With r²SCAN, we obtain for MnNiPt₆ (P4/mmm) a calculated band gap with spin-orbit coupling of 0.00 eV.